r²SCAN+rVV10 predicts that C2H6N2O (P212121, orthorhombic) has an effective mass of electrons of 1.20 m_0.

r²SCAN gives Cs2Be3S4 (Ibam, orthorhombic) an effective mass of electrons of 0.49 m_0.

r²SCAN+U+rVV10 gives CsYVBr6 (P312) an effective mass of electrons of 7.70 m_0.

r²SCAN+U gives Na4CoTeO6 (P2/c, monoclinic) an effective mass of electrons of 0.46 m_0.

r²SCAN+U gives Sr4FeOsO8 (Cmmm) an effective mass of electrons of 2.20 m_0.

r²SCAN gives TaNbO2N2 (C2/m, monoclinic) an effective mass of electrons of 1.20 m_0.

r²SCAN+U+rVV10 gives CsScVBr6 (P312, trigonal) an effective mass of electrons of 18.00 m_0.

r²SCAN+rVV10 gives TlSmS2 (R-3m, rhombohedral) an effective mass of electrons of 0.86 m_0.

r²SCAN predicts that Ca4AsNSe (I4mm, tetragonal) has an effective mass of electrons of 0.42 m_0.

r²SCAN+rVV10 gives RbNpS2 (R-3m, rhombohedral) an effective mass of electrons of 0.45 m_0.

r²SCAN gives SrTiSi2O7 (C2, monoclinic) an effective mass of electrons of 22.00 m_0.

r²SCAN+rVV10 predicts that AuAlTe2 (P42/m) has an effective mass of electrons of 0.88 m_0.

r²SCAN gives RbPHS3 (C2/m, monoclinic) an effective mass of electrons of 0.54 m_0.

r²SCAN predicts that Na2Pd(SeO3)2 (C2/m, monoclinic) has an effective mass of electrons of 2.80 m_0.

r²SCAN+U predicts that Mn2Ti2O7 (C2/m, monoclinic) has an effective mass of electrons of 1.80 m_0.

r²SCAN predicts that Ba2Mg3H10 (C2/m) has an effective mass of electrons of 0.70 m_0.